Simulation summary

transition-state theory on rev-vdW-DF2//r²SCAN+rVV10 (no better than guessing on published processes) predicts that the initial uptake of HfCl4 after the inhibitor butyl(dimethylamino)dimethylsilane (100 Pa; a full layer wherever it stays) on W(110) (clean) vs. a-SiO$_{2}$ (4.1 OH nm⁻²) (under 10 Pa of precursor) (remark: this method missed its lab check on sticking probabilities; first steps on ideal surfaces, not a film's selectivity; one patch of a glass that a learned potential made; the limits are for a further step that takes 1 s or no time; the slab has a lower form; this approach missed its lab check on selectivity; uptake on SiO2 may be too high; uptake on W(110) is rough) has a lower limit of log_10[R$_{uptake}$(W(110))/R$_{uptake}$(SiO$_{2}$)] at 150 °C of 4.0, a lower limit of log_10[R$_{uptake}$(W(110))/R$_{uptake}$(SiO$_{2}$)] at 250 °C of 0.6, a lower limit of log_10[R$_{uptake}$(W(110))/R$_{uptake}$(SiO$_{2}$)] at 350 °C of -1.7, an upper bound on log10 of the uptake-rate ratio, W(110) to SiO$_{2}$, at 150 °C of 6.2, an upper bound on log10 of the uptake-rate ratio, W(110) to SiO$_{2}$, at 250 °C of 5.2 and an upper bound on log10 of the uptake-rate ratio, W(110) to SiO$_{2}$, at 350 °C of 4.3.